Within RPBE//r2SCAN+rVV10, the reaction O(surface) + F2(g) → 2 F(surface) + 1/2 O2(g) on fluorinated bixbyite In2O3(111) with 3.4 μ-F per nm², after each of 0.6 O per nm² was exchanged for 2 F (1.78 nm² cell) (remark: not checked against measurements) is found to have an integral reaction energy at this coverage, averaged from zero coverage of -4.00 eV. SiCl3CH3* → SiCl2CH3* + Cl* on Ir(111) was studied in harmonic transition-state theory on RPBE//rev-vdW-DF2 (remark: the reactant is unbound in this method, so this means little), where its log10(k1/s⁻¹), forward step, T = 200 °C equals 3.0, its log10(k1/s⁻¹), forward step, T = 300 °C equals 4.5 and its log10(k1/s⁻¹), forward step, T = 400 °C equals 5.6.